| compound | symmetry | method | Seebeck coefficient with 10¹⁹ electrons per cm³ at 900 K by AMSET [μV/K] | rate at which polar phonons scatter electrons in the pure crystal at 900 K [per ps] | share of polar phonons in the pure crystal's scattering of electrons at 900 K [%] | conductivity with 10¹⁹ electrons per cm³ at 900 K by AMSET [S/cm] |
|---|---|---|---|---|---|---|
| In4AsP3 | Amm2 | AMSET without the carriers' screening of phonons (r²SCAN's bands fitted to HSE06's, with spin-orbit coupling) | -138 | 33.7 | 93 | 497 |